Computed values

hexagonal antiperovskite Ba3SbN (No. 194) / HSE / electronic contribution to the dielectric constant: 8.44 / refractive index (RI): 2.91 / birefringence δ: 0.064 / sub-bandgap reflectance: 0.238 / αel: 27.7 Å³ per formula unit